Calculations on DySmMn₈C₂ (P6/mmm, #191) with PBE yield a formation energy per atom of 0.0 eV atom⁻¹.